DFT results

DFT (r2SCAN) run on InGaZnO4 in a low-density amorphous state at 5.53 g/cm³, Ga atom (bonded to 6 O; to 5 O without the defect; 2.49 Å from the defect) at interstitial H (charge -1; as a hydroxyl; nearest metals Ga at 2.4 Å, Ga at 2.5 Å, Zn at 2.5 Å, Zn at 2.7 Å and In at 2.9 Å) (remark: not checked against measurements; a learned potential made the glass; metals trap two of the electrons, and in HSE06 such forms are almost never as stable as charge +1; includes a lasting rearrangement of the glass; without the cell's charged background, about 0.2 eV higher per unit of positive charge; with the core hole its sign may differ) finished: initial-state Ga 1s core-level shift (CLS) from the mean Ga binding energy in the defect-free film = 0.49 eV, Ga 1s binding energy shift in the initial-state approximation, relative to the same atom without the defect = -0.03 eV
DFT (r2SCAN) run on amorphous InGaZnO_x (In/Ga/Zn molar ratio 1/1/4), Ga atom (bonded to 4 O; 2.44 Å from the defect) at interstitial H (charge -1; as a hydroxyl; nearest metals Ga at 2.4 Å, Zn at 2.5 Å, Zn at 2.6 Å, Ga at 2.8 Å and Ga at 3.0 Å) (remark: not checked against measurements; a learned potential made the glass; it may ionize in a larger cell; metals trap two of the electrons, and in HSE06 such forms are almost never as stable as charge +1; without the cell's charged background, about 0.2 eV higher per unit of positive charge; with the core hole its sign may differ) finished: initial-state Ga 1s core-level shift (CLS) from the mean Ga binding energy in the defect-free film = 0.14 eV, Ga 1s binding energy shift in the initial-state approximation, relative to the same atom without the defect = -0.13 eV